With DFT-r2SCAN, we obtain for a Zn atom (bonded to 4 O; 3.75 Å from the defect) at an O vacancy (charge +2; the missing O was bonded to 2 In and 1 Ga; nearest metals In at 2.5 Å, In at 2.6 Å, Ga at 2.6 Å, Ga at 3.2 Å and Zn at 3.2 Å) in amorphous InGaZnO4 (cooled at 3 K/ps) (remark: not checked against measurements; a learned potential made the glass; without the cell's charged background, about 0.2 eV higher per unit of positive charge; with the core hole its sign may differ) an initial-state Zn 1s core-level binding energy shift relative to the Zn average in the defect-free film of -0.15 eV and an initial-state Zn 1s core-level shift (CLS) from the same atom's binding energy in the pristine structure of 0.10 eV.